Simulation summary

| Formula | Symmetry | System | Functional | Result | expt. |
|---|---|---|---|---|---|
| Li2ZnSnS4 | I-42m | - | HSE06+D3 | calculated band gap 3.10 eV | Li2ZnSnS4 (phase not stated): band gap = 2.87 eV |
| orthorhombic Ba1 Br3 Cu1 | No. 62 | - | r²SCAN+rVV10 | volume 28.7 Å³/atom | - |
| Cd4ZnTe5 | I-4 | neutral Te vacancy | r²SCAN+rVV10 | change of the net moment by a vacancy 0.00 μB | - |
| SrSnO2 | Pmmn | - | r²SCAN+rVV10 | density 4.82 g/cm³; energy above competing phases 187 meV/atom; cohesive energy 4.97 eV/atom | - |